Relaxed structures from a DFT study of interstitial B at the coincidence interface of Al-terminated θ-CuAl2(001) with Ta-terminated WC-type TaN(0001)

They can include metastable forms and reference structures, such as a clean host or a free molecule. Learned potentials proposed many of the starting structures, and made any amorphous part.

A slab (Al62BCu31N45Ta60), relaxed in r2SCAN with the first 48 atoms held:
199
Lattice="6.0007 6.0007 0 -12.0015 6.0007 0 0 0 35.52" pbc="T T F"
N 1.68 2.054 13.746
N -9.531 5.256 13.701
N -1.928 5.659 13.749
N 5.671 6.046 13.747
N -4.745 6.469 13.737
N -7.523 7.259 13.728
N -5.535 9.249 13.729
N -1.137 2.862 13.8
N -3.934 3.651 13.75
N 3.668 4.057 13.757
N -6.737 4.447 13.77
N 0.883 4.844 13.791
N 2.879 6.842 13.792
N 0.071 7.654 13.776
N -2.721 8.462 13.771
Ta -2.366 4.076 15.233
Ta -5.137 4.861 15.187
Ta -7.973 5.676 15.172
Ta -0.339 6.023 15.22
Ta -10.721 6.429 15.155
Ta -3.154 6.846 15.186
Ta 1.687 8.048 15.224
Ta -8.712 8.436 15.191
Ta -3.969 9.682 15.174
Ta -6.727 10.421 15.196
Ta -1.525 1.22 15.271
Ta 0.488 3.234 15.269
Ta 2.478 5.23 15.32
Ta -5.948 7.657 15.251
Ta -1.124 8.832 15.311
Cu -6.841 4.748 17.242
Cu -3.059 8.53 17.239
Cu -9.945 7.494 17.337
Cu -5.804 11.642 17.342
Cu -2.603 2.602 17.419
Cu -0.912 4.29 17.423
Al -4.739 3.614 17.632
Al -9.335 5.018 17.601
Al -1.927 6.425 17.613
Al -4.758 6.456 17.589
Al 0.818 6.852 17.598
Al -8.035 9.699 17.561
Al -7.471 7.071 17.698
Al -5.394 9.16 17.7
Al -0.283 1.967 17.804
Al 1.44 4.119 17.8
Al 3.557 6.237 17.795
Al -1.16 8.836 18.72
Ta -1.534 1.257 6.514
Ta 0.467 3.257 6.514
Ta -2.331 4.054 6.514
Ta -5.13 4.853 6.507
Ta 2.467 5.257 6.514
Ta -7.932 5.655 6.5
Ta -0.331 6.055 6.515
Ta -10.735 6.457 6.503
Ta -3.13 6.854 6.507
Ta -5.932 7.655 6.5
Ta 1.67 8.055 6.515
Ta -8.734 8.458 6.504
Ta -1.129 8.854 6.508
Ta -3.931 9.655 6.5
Ta -6.734 10.458 6.504
N 1.665 2.059 7.98
N -1.133 2.856 7.99
N -3.932 3.654 7.987
N 3.666 4.058 7.981
N -6.732 4.454 7.979
N 0.868 4.856 7.99
N -9.534 5.257 7.973
N -1.931 5.655 7.987
N 5.665 6.059 7.98
N -4.732 6.455 7.978
N 2.868 6.856 7.99
N -7.534 7.257 7.973
N 0.069 7.655 7.988
N -2.731 8.455 7.979
N -5.534 9.258 7.973
Ta -1.528 1.251 9.416
Ta 0.472 3.252 9.416
Ta -2.326 4.05 9.415
Ta -5.126 4.849 9.405
Ta 2.473 5.251 9.417
Ta -7.927 5.65 9.396
Ta -0.326 6.05 9.416
Ta -10.729 6.452 9.399
Ta -3.125 6.85 9.405
Ta -5.927 7.651 9.397
Ta 1.674 8.05 9.416
Ta -8.729 8.452 9.401
Ta -1.125 8.849 9.409
Ta -3.927 9.65 9.396
Ta -6.729 10.452 9.401
N -9.531 5.253 10.846
N 1.668 2.058 10.859
N -1.13 2.853 10.879
N -3.93 3.651 10.87
N 3.667 4.057 10.863
N -6.73 4.449 10.861
N 0.871 4.853 10.88
N -1.928 5.653 10.87
N 5.666 6.056 10.86
N -4.731 6.454 10.858
N 2.871 6.853 10.88
N -7.53 7.255 10.851
N 0.07 7.653 10.875
N -2.726 8.454 10.861
N -5.531 9.254 10.851
Ta -1.528 1.252 12.337
Ta 0.471 3.251 12.337
Ta -2.327 4.05 12.325
Ta -5.129 4.849 12.311
Ta 2.473 5.251 12.34
Ta -7.926 5.649 12.295
Ta -0.324 6.051 12.329
Ta -10.73 6.453 12.293
Ta -3.126 6.853 12.31
Ta -5.928 7.652 12.303
Ta 1.673 8.048 12.33
Ta -8.728 8.453 12.305
Ta -1.126 8.85 12.333
Ta -3.925 9.65 12.295
Ta -6.73 10.452 12.306
Cu -9.134 8.392 19.319
Cu -6.739 10.855 19.304
Cu -3.774 1.982 19.357
Cu -0.322 5.453 19.358
Cu -6.33 5.236 19.457
Cu -3.564 7.987 19.455
Al -2.278 3.942 19.869
Al -10.629 6.288 19.889
Al -1.516 1.155 20.391
Al 0.525 3.174 20.386
Al -5.479 9.16 20.626
Al -2.688 10.321 20.624
Al -5.538 3.118 20.741
Al 3.379 4.304 20.686
Al -4.273 5.942 20.692
Al 1.522 6.132 20.746
Al -7.391 7.18 20.668
Al -1.48 7.201 20.764
Cu -9.526 8.068 21.624
Cu -6.438 11.225 21.642
Cu -0.567 5.109 21.723
Cu -3.476 2.187 21.757
Cu -6.527 5.147 21.845
Cu -3.531 8.158 21.844
Al 0.426 1.249 22.784
Al -7.452 9.143 22.818
Al -1.468 3.137 22.943
Al -4.43 4.211 22.892
Al 1.53 4.183 22.873
Al 3.469 6.15 22.899
Al -8.584 6.041 22.971
Al -2.573 6.087 22.976
Al -5.579 7.202 22.996
Al 0.416 7.183 23.013
Al -1.528 9.089 23.015
Al -4.52 10.169 23.06
Cu -9.482 8.134 24.022
Cu -6.534 11.257 24.083
Cu -3.556 2.225 24.178
Cu -0.48 5.171 24.215
Cu -6.398 5.039 24.263
Cu -3.629 8.182 24.315
Cu -6.015 8.963 24.889
Al -10.509 6.195 25.135
Al 0.591 3.105 25.155
Al 3.577 4.096 25.219
Al -1.465 1.2 25.288
Al 1.68 6.014 25.296
Al -7.586 7.031 25.313
Al -2.512 10.202 25.358
Cu -1.913 3.646 25.542
Al -2.088 6.691 25.478
Al -0.021 8.573 25.47
Al -4.193 4.525 25.551
Al -4.945 7.099 26.232
Cu -3.657 2.111 26.54
Cu -6.42 5.042 26.672
Cu -9.393 7.999 26.678
Cu -6.375 11.344 26.65
Cu -4.475 9.546 26.782
Al -0.426 5.026 26.9
Al -6.976 9.072 27.346
Al 0.232 1.86 27.491
Al 2.089 4.201 27.472
Al -2.965 5.535 27.788
Al -10.174 5.776 27.773
Al -1.19 7.58 27.837
Al 3.744 6.339 27.855
Al -7.717 6.702 28.134
Al -2.214 10.027 28.087
Al -1.872 3.162 28.269
Al -4.983 3.342 28.31
Al 1.135 6.54 28.334
Al -3.811 7.973 28.624
B -3.425 1.917 28.73
Al -5.401 5.866 28.968

A slab (Al62BCu31N45Ta60), relaxed in r2SCAN with the first 48 atoms held:
199
Lattice="6.0007 6.0007 0 -12.0015 6.0007 0 0 0 35.52" pbc="T T F"
N 1.68 2.054 13.746
N -9.531 5.256 13.701
N -1.928 5.659 13.749
N 5.671 6.046 13.747
N -4.745 6.469 13.737
N -7.523 7.259 13.728
N -5.535 9.249 13.729
N -1.137 2.862 13.8
N -3.934 3.651 13.75
N 3.668 4.057 13.757
N -6.737 4.447 13.77
N 0.883 4.844 13.791
N 2.879 6.842 13.792
N 0.071 7.654 13.776
N -2.721 8.462 13.771
Ta -2.366 4.076 15.233
Ta -5.137 4.861 15.187
Ta -7.973 5.676 15.172
Ta -0.339 6.023 15.22
Ta -10.721 6.429 15.155
Ta -3.154 6.846 15.186
Ta 1.687 8.048 15.224
Ta -8.712 8.436 15.191
Ta -3.969 9.682 15.174
Ta -6.727 10.421 15.196
Ta -1.525 1.22 15.271
Ta 0.488 3.234 15.269
Ta 2.478 5.23 15.32
Ta -5.948 7.657 15.251
Ta -1.124 8.832 15.311
Cu -6.841 4.748 17.242
Cu -3.059 8.53 17.239
Cu -9.945 7.494 17.337
Cu -5.804 11.642 17.342
Cu -2.603 2.602 17.419
Cu -0.912 4.29 17.423
Al -4.739 3.614 17.632
Al -9.335 5.018 17.601
Al -1.927 6.425 17.613
Al -4.758 6.456 17.589
Al 0.818 6.852 17.598
Al -8.035 9.699 17.561
Al -7.471 7.071 17.698
Al -5.394 9.16 17.7
Al -0.283 1.967 17.804
Al 1.44 4.119 17.8
Al 3.557 6.237 17.795
Al -1.16 8.836 18.72
Ta -1.534 1.257 6.513
Ta 0.467 3.257 6.513
Ta -2.331 4.054 6.514
Ta -5.13 4.853 6.507
Ta 2.467 5.257 6.514
Ta -7.932 5.655 6.5
Ta -0.331 6.055 6.515
Ta -10.735 6.458 6.503
Ta -3.13 6.854 6.507
Ta -5.932 7.655 6.5
Ta 1.669 8.055 6.515
Ta -8.734 8.458 6.504
Ta -1.129 8.854 6.508
Ta -3.931 9.655 6.5
Ta -6.734 10.458 6.504
N 1.665 2.059 7.98
N -1.133 2.856 7.989
N -3.932 3.654 7.987
N 3.665 4.059 7.981
N -6.732 4.454 7.979
N 0.868 4.856 7.99
N -9.534 5.257 7.973
N -1.931 5.655 7.987
N 5.665 6.059 7.98
N -4.732 6.455 7.978
N 2.868 6.856 7.99
N -7.534 7.257 7.973
N 0.069 7.655 7.988
N -2.731 8.455 7.979
N -5.534 9.258 7.973
Ta -1.528 1.251 9.416
Ta 0.472 3.252 9.415
Ta -2.326 4.05 9.414
Ta -5.126 4.849 9.405
Ta 2.473 5.251 9.417
Ta -7.927 5.65 9.396
Ta -0.326 6.05 9.416
Ta -10.729 6.452 9.398
Ta -3.126 6.85 9.405
Ta -5.927 7.651 9.397
Ta 1.674 8.05 9.416
Ta -8.729 8.452 9.401
Ta -1.125 8.849 9.409
Ta -3.926 9.65 9.396
Ta -6.729 10.452 9.401
N -9.531 5.253 10.846
N 1.668 2.058 10.859
N -1.13 2.853 10.879
N -3.93 3.651 10.87
N 3.667 4.057 10.863
N -6.73 4.449 10.861
N 0.871 4.853 10.88
N -1.928 5.653 10.87
N 5.666 6.056 10.86
N -4.731 6.454 10.858
N 2.871 6.853 10.88
N -7.53 7.255 10.851
N 0.07 7.653 10.875
N -2.726 8.454 10.861
N -5.531 9.254 10.851
Ta -1.529 1.252 12.337
Ta 0.471 3.251 12.336
Ta -2.327 4.05 12.325
Ta -5.129 4.849 12.31
Ta 2.473 5.251 12.34
Ta -7.926 5.649 12.295
Ta -0.324 6.051 12.329
Ta -10.73 6.453 12.293
Ta -3.126 6.853 12.31
Ta -5.928 7.652 12.303
Ta 1.673 8.048 12.329
Ta -8.728 8.453 12.305
Ta -1.126 8.85 12.333
Ta -3.925 9.65 12.295
Ta -6.73 10.452 12.305
Cu -3.781 1.974 19.348
Cu -9.155 8.395 19.325
Cu -6.736 10.845 19.305
Cu -0.314 5.451 19.363
Cu -6.343 5.267 19.454
Cu -3.56 8.002 19.455
Al -2.28 3.945 19.832
Al -10.629 6.298 19.885
Al -1.515 1.153 20.37
Al 0.526 3.174 20.401
Al -8.681 4.348 20.626
Al -5.479 9.161 20.634
Al -5.527 3.151 20.719
Al 3.385 4.292 20.69
Al -4.257 5.955 20.672
Al -7.399 7.21 20.67
Al 1.532 6.13 20.752
Al -1.461 7.212 20.76
Cu -6.435 11.239 21.634
Cu -3.466 2.211 21.721
Cu -0.553 5.124 21.737
Cu -9.518 8.088 21.653
Cu -6.513 5.183 21.837
Cu -3.51 8.181 21.832
Al 0.446 1.244 22.805
Al -1.453 3.14 22.937
Al -4.416 4.242 22.865
Al 1.529 4.182 22.885
Al 3.458 6.161 22.877
Al -7.463 9.157 22.866
Al -8.58 6.083 22.978
Al -2.562 6.103 22.963
Al -5.544 7.243 23.007
Al 0.421 7.183 23.037
Al -1.496 9.12 22.982
Al -4.503 10.206 23.037
Cu -3.533 2.246 24.107
Cu -9.493 8.149 24.08
Cu -6.553 11.258 24.056
Cu -6.372 5.1 24.237
Cu -0.483 5.155 24.23
Cu -3.549 8.214 24.276
Cu -5.937 9.025 24.901
Al 0.548 3.087 25.149
Al -1.496 1.179 25.245
Al -10.529 6.157 25.192
Al 3.592 4.091 25.326
Al -8.472 4.29 25.251
Al 1.618 6.033 25.335
Al -7.527 7.141 25.314
Al -4.15 4.59 25.514
Al -2.034 6.672 25.463
Al -0.065 8.684 25.456
Cu -1.891 3.603 25.586
Al -4.753 7.22 26.197
Cu -3.741 2.166 26.447
Cu -6.379 5.249 26.611
Cu -6.435 11.229 26.601
Cu -9.497 8.034 26.668
Cu -4.351 9.718 26.72
Al -0.5 4.968 27.071
Al -6.744 8.914 27.395
Al 2.02 4.239 27.529
Al 0.049 2.052 27.563
Al -3.077 5.643 27.826
Al 3.781 6.387 27.76
Al -1.174 7.537 27.832
Al -10.425 5.889 27.902
Al -2.262 10.064 28.008
Al -5.112 3.613 28.149
Al -7.944 6.67 28.1
Al 1.247 6.76 28.136
Al -2.329 3.14 28.198
Al -3.635 8.116 28.696
B -6.617 5.01 28.752
Al -5.553 6.713 29.022

A slab (Al62BCu31N45Ta60), relaxed in r2SCAN with the first 48 atoms held:
199
Lattice="6.0007 6.0007 0 -12.0015 6.0007 0 0 0 35.52" pbc="T T F"
N 1.68 2.054 13.746
N -9.531 5.256 13.701
N -1.928 5.659 13.749
N 5.671 6.046 13.747
N -4.745 6.469 13.737
N -7.523 7.259 13.728
N -5.535 9.249 13.729
N -1.137 2.862 13.8
N -3.934 3.651 13.75
N 3.668 4.057 13.757
N -6.737 4.447 13.77
N 0.883 4.844 13.791
N 2.879 6.842 13.792
N 0.071 7.654 13.776
N -2.721 8.462 13.771
Ta -2.366 4.076 15.233
Ta -5.137 4.861 15.187
Ta -7.973 5.676 15.172
Ta -0.339 6.023 15.22
Ta -10.721 6.429 15.155
Ta -3.154 6.846 15.186
Ta 1.687 8.048 15.224
Ta -8.712 8.436 15.191
Ta -3.969 9.682 15.174
Ta -6.727 10.421 15.196
Ta -1.525 1.22 15.271
Ta 0.488 3.234 15.269
Ta 2.478 5.23 15.32
Ta -5.948 7.657 15.251
Ta -1.124 8.832 15.311
Cu -6.841 4.748 17.242
Cu -3.059 8.53 17.239
Cu -9.945 7.494 17.337
Cu -5.804 11.642 17.342
Cu -2.603 2.602 17.419
Cu -0.912 4.29 17.423
Al -4.739 3.614 17.632
Al -9.335 5.018 17.601
Al -1.927 6.425 17.613
Al -4.758 6.456 17.589
Al 0.818 6.852 17.598
Al -8.035 9.699 17.561
Al -7.471 7.071 17.698
Al -5.394 9.16 17.7
Al -0.283 1.967 17.804
Al 1.44 4.119 17.8
Al 3.557 6.237 17.795
Al -1.16 8.836 18.72
Ta -1.534 1.257 6.513
Ta 0.467 3.257 6.513
Ta -2.331 4.054 6.514
Ta -5.13 4.853 6.507
Ta 2.467 5.257 6.514
Ta -7.932 5.655 6.5
Ta -0.33 6.055 6.515
Ta -10.735 6.457 6.503
Ta -3.13 6.854 6.507
Ta -5.932 7.655 6.5
Ta 1.669 8.055 6.515
Ta -8.734 8.458 6.504
Ta -1.129 8.854 6.508
Ta -3.931 9.655 6.5
Ta -6.734 10.458 6.504
N 1.665 2.059 7.98
N -1.133 2.856 7.989
N -3.932 3.654 7.987
N 3.665 4.058 7.981
N -6.732 4.454 7.979
N 0.868 4.856 7.99
N -9.534 5.257 7.973
N -1.931 5.655 7.987
N 5.665 6.059 7.98
N -4.732 6.455 7.978
N 2.868 6.856 7.99
N -7.534 7.257 7.973
N 0.069 7.655 7.988
N -2.731 8.455 7.979
N -5.534 9.258 7.973
Ta -1.528 1.251 9.416
Ta 0.472 3.252 9.415
Ta -2.326 4.05 9.414
Ta -5.126 4.849 9.405
Ta 2.473 5.251 9.417
Ta -7.927 5.65 9.396
Ta -0.326 6.05 9.416
Ta -10.729 6.452 9.398
Ta -3.126 6.85 9.405
Ta -5.927 7.651 9.397
Ta 1.674 8.05 9.416
Ta -8.729 8.452 9.401
Ta -1.125 8.849 9.409
Ta -3.927 9.65 9.396
Ta -6.729 10.452 9.401
N -9.531 5.253 10.846
N 1.668 2.058 10.859
N -1.13 2.853 10.879
N -3.93 3.651 10.87
N 3.667 4.057 10.863
N -6.73 4.449 10.861
N 0.871 4.853 10.88
N -1.928 5.653 10.87
N 5.666 6.056 10.86
N -4.731 6.454 10.858
N 2.871 6.853 10.88
N -7.53 7.255 10.851
N 0.07 7.653 10.875
N -2.726 8.454 10.861
N -5.532 9.254 10.851
Ta -1.529 1.252 12.337
Ta 0.471 3.251 12.336
Ta -2.327 4.05 12.325
Ta -5.129 4.849 12.311
Ta 2.473 5.251 12.34
Ta -7.926 5.649 12.295
Ta -0.324 6.051 12.329
Ta -10.73 6.453 12.293
Ta -3.126 6.853 12.31
Ta -5.928 7.652 12.303
Ta 1.673 8.048 12.329
Ta -8.728 8.453 12.305
Ta -1.126 8.85 12.333
Ta -3.925 9.65 12.295
Ta -6.73 10.452 12.306
Cu -3.781 1.982 19.336
Cu -9.154 8.385 19.325
Cu -6.727 10.839 19.31
Cu -6.3 5.276 19.447
Cu -0.34 5.449 19.363
Cu -3.541 8.014 19.473
Al -2.276 3.935 19.848
Al -10.609 6.28 19.899
Al -1.496 1.155 20.363
Al 0.532 3.174 20.397
Al -8.643 4.332 20.625
Al -5.462 9.151 20.644
Al -5.514 3.159 20.72
Al 3.399 4.27 20.695
Al -4.23 5.97 20.701
Al 1.565 6.09 20.669
Al -7.394 7.209 20.662
Al -1.45 7.225 20.763
Cu -6.431 11.233 21.637
Cu -3.444 2.201 21.691
Cu -0.534 5.123 21.746
Cu -9.518 8.078 21.655
Cu -6.474 5.192 21.824
Cu -3.474 8.203 21.887
Al 0.423 1.259 22.799
Al -1.481 3.167 22.945
Al 1.525 4.163 22.893
Al -4.372 4.256 22.885
Al -8.569 6.051 22.941
Al 3.455 6.147 22.859
Al 0.491 7.143 22.887
Al -7.496 9.165 22.893
Al -2.524 6.154 22.978
Al -5.541 7.3 22.978
Al -1.403 9.119 22.988
Al -4.494 10.181 23.02
Cu -6.545 11.273 24.049
Cu -3.565 2.21 24.079
Cu -9.542 8.117 24.086
Cu -6.326 5.222 24.209
Cu -0.506 5.232 24.284
Cu -3.524 8.197 24.399
Cu -5.947 9.058 24.915
Al 0.477 3.071 25.139
Al -10.393 5.991 25.106
Al -1.548 1.208 25.224
Al -7.565 7.158 25.222
Al -8.229 4.204 25.302
Al 1.737 5.859 25.26
Al -0.139 7.913 25.363
Cu -2.056 3.668 25.534
Al 3.685 3.959 25.457
Al -4.467 4.327 25.597
Al -2.415 6.296 25.611
Al -4.962 7.173 26.27
Cu -3.798 2.027 26.438
Cu -4.168 9.582 26.524
Cu -6.354 11.297 26.495
Cu -6.512 5.327 26.68
Cu -9.567 7.907 26.655
Al -0.569 4.856 27.079
Al 0.021 1.833 27.48
Al 1.918 4.09 27.517
Al 3.741 6.131 27.669
Al -10.187 5.833 27.838
Al -1.287 7.36 27.914
Al -7.488 7.47 27.904
Al -3.168 5.374 28.017
Al -5.268 3.371 28.055
Al 1.2 6.6 28.124
Al -1.979 9.975 28.105
Al -2.291 2.889 28.165
Al -6.005 9.645 28.252
Al -3.789 7.941 28.72
B -3.966 10.008 28.793
Al -5.639 5.903 28.974

A slab (Al62BCu31N45Ta60), relaxed in r2SCAN with the first 48 atoms held:
199
Lattice="6.0007 6.0007 0 -12.0015 6.0007 0 0 0 35.52" pbc="T T F"
N 1.68 2.054 13.746
N -9.531 5.256 13.701
N -1.928 5.659 13.749
N 5.671 6.046 13.747
N -4.745 6.469 13.737
N -7.523 7.259 13.728
N -5.535 9.249 13.729
N -1.137 2.862 13.8
N -3.934 3.651 13.75
N 3.668 4.057 13.757
N -6.737 4.447 13.77
N 0.883 4.844 13.791
N 2.879 6.842 13.792
N 0.071 7.654 13.776
N -2.721 8.462 13.771
Ta -2.366 4.076 15.233
Ta -5.137 4.861 15.187
Ta -7.973 5.676 15.172
Ta -0.339 6.023 15.22
Ta -10.721 6.429 15.155
Ta -3.154 6.846 15.186
Ta 1.687 8.048 15.224
Ta -8.712 8.436 15.191
Ta -3.969 9.682 15.174
Ta -6.727 10.421 15.196
Ta -1.525 1.22 15.271
Ta 0.488 3.234 15.269
Ta 2.478 5.23 15.32
Ta -5.948 7.657 15.251
Ta -1.124 8.832 15.311
Cu -6.841 4.748 17.242
Cu -3.059 8.53 17.239
Cu -9.945 7.494 17.337
Cu -5.804 11.642 17.342
Cu -2.603 2.602 17.419
Cu -0.912 4.29 17.423
Al -4.739 3.614 17.632
Al -9.335 5.018 17.601
Al -1.927 6.425 17.613
Al -4.758 6.456 17.589
Al 0.818 6.852 17.598
Al -8.035 9.699 17.561
Al -7.471 7.071 17.698
Al -5.394 9.16 17.7
Al -0.283 1.967 17.804
Al 1.44 4.119 17.8
Al 3.557 6.237 17.795
Al -1.16 8.836 18.72
Ta -1.534 1.257 6.513
Ta 0.467 3.257 6.513
Ta -2.331 4.054 6.514
Ta -5.13 4.853 6.507
Ta 2.467 5.257 6.514
Ta -7.932 5.655 6.5
Ta -0.33 6.055 6.515
Ta -10.735 6.457 6.503
Ta -3.13 6.854 6.507
Ta -5.932 7.655 6.5
Ta 1.67 8.055 6.515
Ta -8.734 8.458 6.504
Ta -1.129 8.854 6.508
Ta -3.931 9.655 6.5
Ta -6.734 10.458 6.504
N 1.665 2.059 7.98
N -1.133 2.856 7.989
N -3.932 3.654 7.987
N 3.666 4.059 7.981
N -6.732 4.454 7.979
N 0.868 4.856 7.99
N -9.534 5.257 7.973
N -1.931 5.655 7.987
N 5.665 6.059 7.98
N -4.732 6.455 7.978
N 2.868 6.856 7.99
N -7.534 7.257 7.973
N 0.069 7.655 7.988
N -2.731 8.455 7.979
N -5.534 9.258 7.973
Ta -1.528 1.251 9.416
Ta 0.472 3.252 9.415
Ta -2.326 4.05 9.414
Ta -5.126 4.849 9.405
Ta 2.473 5.251 9.417
Ta -7.927 5.65 9.396
Ta -0.326 6.05 9.416
Ta -10.729 6.452 9.398
Ta -3.125 6.85 9.405
Ta -5.927 7.651 9.397
Ta 1.674 8.05 9.416
Ta -8.729 8.452 9.401
Ta -1.125 8.849 9.409
Ta -3.926 9.65 9.396
Ta -6.729 10.452 9.401
N -9.531 5.253 10.846
N 1.668 2.058 10.859
N -1.13 2.853 10.878
N -3.93 3.651 10.87
N 3.667 4.057 10.863
N -6.73 4.449 10.861
N 0.871 4.853 10.88
N -1.928 5.653 10.87
N 5.666 6.056 10.86
N -4.731 6.454 10.858
N 2.871 6.853 10.88
N -7.53 7.255 10.851
N 0.071 7.653 10.875
N -2.726 8.454 10.861
N -5.531 9.254 10.851
Ta -1.528 1.252 12.337
Ta 0.471 3.251 12.336
Ta -2.327 4.05 12.325
Ta -5.129 4.849 12.311
Ta 2.473 5.251 12.34
Ta -7.926 5.649 12.295
Ta -0.324 6.051 12.329
Ta -10.73 6.453 12.293
Ta -3.126 6.852 12.31
Ta -5.928 7.652 12.303
Ta 1.673 8.048 12.329
Ta -8.728 8.453 12.305
Ta -1.126 8.85 12.333
Ta -3.925 9.65 12.295
Ta -6.73 10.452 12.305
Cu -3.78 1.97 19.349
Cu -9.161 8.399 19.319
Cu -6.733 10.855 19.314
Cu -6.308 5.273 19.437
Cu -0.328 5.457 19.37
Cu -3.552 8.011 19.457
Al -2.291 3.947 19.832
Al -10.624 6.298 19.894
Al -1.516 1.152 20.38
Al 0.521 3.185 20.398
Al -8.657 4.33 20.599
Al -7.405 7.213 20.645
Al -5.473 9.166 20.639
Al -5.514 3.152 20.714
Al 3.363 4.313 20.669
Al -4.221 5.951 20.667
Al 1.519 6.135 20.757
Al -1.464 7.218 20.769
Cu -9.543 8.088 21.645
Cu -3.459 2.2 21.728
Cu -6.438 11.24 21.655
Cu -0.563 5.126 21.752
Cu -6.496 5.193 21.804
Cu -3.509 8.191 21.843
Al 0.431 1.243 22.845
Al -7.517 9.166 22.806
Al -4.382 4.248 22.85
Al 1.513 4.177 22.896
Al -8.608 6.08 22.918
Al 3.448 6.146 22.9
Al -5.58 7.279 22.931
Al -1.46 9.12 22.933
Al -1.462 3.151 22.968
Al -2.556 6.151 23.011
Al 0.432 7.177 23.043
Al -4.527 10.178 23.08
Cu -3.538 2.252 24.117
Cu -9.521 8.139 24.097
Cu -6.537 11.246 24.1
Cu -6.316 5.162 24.185
Cu -0.521 5.183 24.259
Cu -3.592 8.195 24.316
Cu -6.166 8.915 24.848
Al -8.447 4.34 25.092
Al 0.552 3.123 25.187
Al 3.516 4.141 25.241
Al -1.506 1.18 25.262
Al 1.569 6.046 25.341
Al -10.532 6.195 25.27
Al -7.666 7.04 25.369
Al -4.197 4.524 25.538
Al -0.164 8.617 25.491
Cu -1.902 3.61 25.613
Al -2.169 6.591 25.596
Al -4.976 7.116 26.124
Cu -4.391 9.722 26.321
Cu -3.777 2.174 26.468
Cu -6.464 5.101 26.569
Cu -6.489 11.234 26.665
Cu -9.55 7.976 26.849
Al -0.554 4.944 27.158
Al -7.106 8.901 27.346
Al 2.008 4.266 27.513
Al 0.005 2.025 27.557
Al -2.287 9.97 27.737
Al 3.68 6.425 27.752
Al -3.175 5.627 27.969
Al -1.373 7.55 28.032
Al -5.189 3.531 28.101
Al -10.44 5.784 28.096
Al -7.978 6.538 28.135
Al 1.118 6.775 28.102
Al -2.332 3.125 28.235
B -5.551 10.036 28.2
Al -4.296 8.342 28.56
Al -5.621 6.054 28.889
